Simulation summary

Q: What does r2SCAN+rVV10 give for an unsupported 4-cation-layer ZrO₂ (1̄11) slab cleaved from the monoclinic P21/c phase (zero adsorbate coverage) (remark: not checked against measurements)?
A: The surface stress along the 6.76 Å cell edge (tensile positive) is 3.64 N/m, the tension-positive surface stress at right angles to the cell's 6.76 Å side is 2.19 N/m and the shear surface stress along the 6.76 Å cell edge (absolute value) is 0.16 N/m.